Calculated properties

## Al$_3$Sc (space group Pm$\bar{3}$m), randomly placed Al atoms on Sc sites, defect-to-lattice-site ratio 5.8:100, corresponding to 23% of the scandium positions
DFT-PBEsol results
root-mean-square displacement of atoms from their ideal lattice positions: 0.04 Å
largest principal strain against the perfect crystal at equal volume (in any cell, uncertain by up to 2 points): 0.1 %